Relaxed structures from a DFT study of these cases:
- a Ge dangling bond (backed by two Ge and one O) with Sb in place of the Ge near the interface of Al2O3 on Ge(001)
- a Ge dangling bond (backed by two Ge and one O) near the interface of Al2O3 on Ge(001)

They can include metastable forms and reference structures, such as a clean host or a free molecule. Learned potentials proposed many of the starting structures, and made any amorphous part.

A periodic cell (Al52Ge95H3O90Sb, charge -2), relaxed in HSE06:
241
Lattice="11.3521 0 0 0 11.3521 0 0.9681 0.4424 29.8057" pbc="T T T"
O 8.53 8.744 0.073
Ge 2.051 1.96 0.536
Ge 4.379 4.238 0.493
Ge 5.003 10.567 0.456
Ge 7.464 1.429 0.685
Ge 10.593 4.886 0.755
Ge 1.071 6.555 0.814
Ge 7.461 7.458 0.816
Ge 9.874 9.711 0.864
Ge 3.339 0.323 1.913
Ge 5.964 2.943 1.926
Ge 0.3 3.042 1.94
Ge 3.066 5.748 1.973
Ge 5.838 8.801 1.995
Ge 8.832 5.866 2.104
Ge 0.23 8.482 2.083
Ge 8.774 0.075 2.186
Ge 1.744 10.132 3.239
Ge 4.464 7.264 3.349
Ge 10.279 1.563 3.402
Ge 7.327 4.421 3.379
Ge 4.626 1.605 3.517
Ge 1.749 4.317 3.487
Ge 10.171 7.238 3.631
Ge 7.335 10.015 3.553
Ge 0.354 0.144 4.8
Ge 8.791 2.987 4.793
Ge 5.926 5.863 4.801
Ge 3.077 8.694 4.78
Ge 5.974 0.14 4.926
Ge 3.153 2.956 4.929
Ge 0.292 5.751 4.888
Ge 8.762 8.659 4.993
Ge 1.681 7.249 6.242
Ge 1.721 1.53 6.315
Ge 7.409 1.58 6.287
Ge 4.55 4.44 6.28
Ge 10.195 4.364 6.29
Ge 7.331 7.212 6.331
Ge 4.508 10.066 6.27
Ge 10.244 10.118 6.277
Ge 3.128 0.114 7.73
Ge 8.828 0.174 7.71
Ge 0.266 2.956 7.711
Ge 5.97 3.002 7.689
Ge 3.101 5.843 7.678
Ge 8.782 5.79 7.716
Ge 0.268 8.646 7.681
Ge 5.92 8.665 7.713
Ge 4.554 1.572 9.127
Ge 1.689 4.408 9.12
Ge 7.372 4.384 9.146
Ge 10.208 7.226 9.131
Ge 4.49 7.251 9.111
Ge 1.683 10.046 9.105
Ge 7.381 10.092 9.111
Ge 10.221 1.562 9.17
Ge 3.078 2.947 10.545
Ge 5.905 5.823 10.489
Ge 3.072 8.644 10.536
Ge 8.779 8.654 10.536
Ge 11.648 11.458 10.532
Ge 6 0.182 10.559
Ge 8.799 2.988 10.577
Ge 11.637 5.821 10.581
Ge 4.483 4.423 11.916
Ge 7.321 7.213 11.904
Ge 4.501 10.095 11.883
Ge 1.665 1.508 12.001
Ge 7.424 1.577 12.043
Ge 10.242 4.364 12.012
Ge 1.682 7.276 12.033
Ge 10.218 10.075 11.957
Ge 5.938 3.082 13.337
Ge 8.803 5.85 13.325
Ge 5.896 8.675 13.261
Ge 3.096 5.807 13.406
Ge 3.122 11.444 13.396
Ge 8.945 11.529 13.443
Ge 11.599 2.889 13.477
Ge 11.621 8.73 13.463
Ge 7.334 10.106 14.602
Ge 4.612 1.542 14.713
Ge 7.505 4.344 14.801
Ge 1.607 4.425 14.819
Ge 10.188 7.233 14.796
Ge 4.512 7.3 14.755
Ge 1.712 10.123 14.964
Ge 10.147 1.662 15.155
Ge 6.401 0.511 15.964
Ge 6.259 6.074 15.971
Ge 8.554 8.591 16.023
Ge 3.048 2.85 16.072
Sb 10.87 5.184 16.225
Ge 2.889 8.386 16.253
Ge 7.941 2.446 16.352
Ge 0.589 0.43 16.546
O 7.427 7.281 16.677
O 1.985 7.008 16.811
O 1.776 1.886 17.075
H 5.877 11.478 17.332
O 6.38 3.133 17.374
O 3.694 9.361 17.445
O 9.097 9.494 17.388
O 3.585 3.523 17.635
O 5.784 5.84 17.704
O 8.702 2.306 18.041
O 11.677 11.01 18.07
O 6.527 9.178 18.241
Al 0.945 6.673 18.258
Al 5.241 4.214 18.366
Al 6.613 7.351 18.51
Al 1.844 3.11 18.555
Al 4.834 9.228 18.69
O 1.63 5.009 18.809
Al 7.051 2.405 18.956
O 11.42 2.992 18.977
O 1.117 8.237 19.003
Al 8.344 9.356 18.995
O 5.789 1.271 19.236
O 10.723 6.16 19.338
Al 11.664 9.719 19.295
O 8.134 7.553 19.392
Al 9.874 2.204 19.515
O 5.055 7.691 19.536
O 6.608 3.938 19.73
O 4.358 4.763 19.809
O 10.039 9.156 19.85
Al 11.235 4.567 19.976
O 4.495 10.394 19.972
O 7.719 10.649 20.073
O 2.504 2.976 20.211
Al 6.05 11.3 20.237
O 8.117 1.872 20.326
Al 2.688 4.917 20.284
Al 9.806 7.401 20.288
O 10.273 0.682 20.556
O 9.788 3.716 20.654
O 1.369 10.634 20.661
Al 5.609 4.419 21.107
O 2.949 6.561 21.052
Al 3.104 10.455 21.077
Al 4.509 7.47 21.207
O 1.07 4.924 21.281
Al 8.583 11.663 21.329
Al 11.645 0.394 21.614
Al 8.41 3.125 21.56
O 5.651 6.122 21.674
O 11.178 7.374 21.714
O 8.782 6.964 21.813
Al 2.724 2.374 21.852
Al 1.387 6.579 21.884
O 3.44 0.63 22.022
O 3.518 8.965 21.997
O 6.258 11.504 22.02
O 4.576 3.287 22.055
O 6.256 8.504 22.118
O 0.98 1.848 22.316
O 7.275 4.211 22.326
Al 7.077 6.969 22.257
O 8.812 1.678 22.549
O 8.508 10.342 22.674
Al 10.048 7.097 23.03
Al 4.893 0.575 23.065
Al 6.765 9.873 23.088
O 11.287 10.863 23.14
O 2.58 3.222 23.488
O 1.716 6.67 23.554
Al 3.863 9.04 23.746
Al 4.301 3.44 23.79
O 7.372 6.427 23.942
Al 9.767 10.238 23.946
O 5.107 10.357 23.88
Al 0.901 2.667 24.022
Al 7.112 4.572 24.075
O 10.381 5.78 24.224
O 10.007 8.446 24.168
O 4.824 1.811 24.31
Al 8.87 1.824 24.253
O 10.302 2.875 24.413
O 4.421 7.585 24.421
O 5.302 4.749 24.523
Al 1.054 10.895 24.542
O 7.375 2.741 24.551
O 2.593 10.001 24.632
Al 12.129 5.911 24.699
O 7.138 9.107 24.831
O 1.317 1.216 25.045
O 9.043 11.56 24.976
O 0.87 4.225 25.166
Al 9.941 4.382 25.366
Al 4.903 6.314 25.438
Al 7.633 7.454 25.355
O 8.162 4.688 25.646
O 11.229 10.051 25.576
Al 10.713 8.242 25.917
Al 5.178 1.455 26.045
O 12.026 6.975 26.118
O 6.582 11.716 26.162
Al 7.311 3.214 26.295
Al 6.414 9.963 26.251
O 9.037 7.624 26.394
Al 3.247 10.137 26.351
O 3.718 0.575 26.458
O 6.342 6.861 26.469
Al 2.112 1.429 26.741
O 2.751 3.087 26.676
O 3.768 5.862 26.728
Al 8.401 11.66 26.701
O 5.678 2.951 26.811
O 8.513 2.124 26.894
Al 0.9 3.825 26.939
O 10.443 4.038 27.029
O 2.755 8.503 26.965
O 4.876 9.601 26.954
O 1.692 10.965 27.221
Al 2.139 6.831 27.26
O 7.911 9.953 27.308
Al 11.263 10.554 27.418
O 11.927 2.155 27.475
Al 3.428 4.349 27.628
O 10.699 8.892 27.635
O 9.983 11.724 27.562
Al 10.131 2.259 27.751
O 1.751 5.087 27.851
Al 8.971 8.653 27.92
Al 6.386 6.818 28.275
Al 3.873 8.611 28.427
O 6.236 5.197 28.903
O 7.991 7.465 28.895
H 5.54 10.51 28.909
O 2.58 1.356 29.02
O 2.537 7.316 28.971
Al 2.127 11.034 28.987
O 5.238 7.786 29.055
H 10.989 5.041 29.185
O 11.765 10.767 29.29
O 9.584 2.579 29.411
O 3.938 3.775 29.375
O 3.288 9.916 29.445
O 7.29 0.749 29.709
